When Ag2Se2Sr (P-3m1) is calculated with DFT-LDA (remark: without LO-TO splitting), the top optical phonon is 175 cm-1.